Calculated properties

hexagonal Zr3Cu4Ge2 in #189; DFT-r2SCAN; electrical resistivity of a square nanowire 8 nm wide at room temperature (r2SCAN, with any SOC correction) 103.2 μΩ·cm; τ_Drude (300 K, r2SCAN, SOC-corrected where applicable) 14.2 fs; Ziman resistivity ρe-ph at T = 77 K (r²SCAN plus SOC correction, if any) 11.77 μΩ·cm; bare plasma frequency from the r2SCAN functional, after any correction for spin-orbit effects 2.11 eV; temperature coefficient of the phonon-limited resistivity at room temperature 0.363 % per K; ratio of worst-direction to best-direction resistivity in r2SCAN, after any SOC correction 1.10
orthorhombic LaErO3 in #62; DFT-HSE06 (remark: 4f levels left out); calculated VBM–CBM gap 6.40 eV